C$_{24}$H$_{18}$Cu$_{2}$I$_{2}$N$_{4}$O$_{3}$ (C2)
functional: r2SCAN+rVV10
effective hole mass parallel to b: 0.52 m₀